SrIn2P2 in P63/mmc, +3% uniaxial strain along [0001]; DFT-PBE; electron effective mass: 0.08 m₀